{"compound": "Sc2NiAl intermetallic", "space_group": "Pmm2, orthorhombic", "method": "LDA", "calculated bandgap energy [eV]": 0.00}